Simulation summary

[r²SCAN molecular dynamics] SiO₂, O PKA, α-quartz structure, PKA coordinated by 2 Si, 180-atom supercell, T = 0 K, recoil directed toward a bonded neighbor ~3° off that bond axis, 3° from the direction to a bonded atom and 71° from the c axis, impact parameter 0.1 Å to the Si atom 1.6 Å ahead (remark: this method missed its lab check in oxides; the pseudopotentials are a few % off in the closest collision; from the kinematics of one head-on collision with a free atom): threshold H ion energy for any lasting displacement damage = 220 eV, threshold He ion energy for any lasting displacement damage = 76.7 eV, threshold B ion energy for any lasting displacement damage = 51.0 eV, threshold F ion energy for any lasting displacement damage = 49.5 eV, threshold Ar ion energy for any lasting displacement damage = 60.1 eV, threshold As ion energy for any lasting displacement damage = 84.7 eV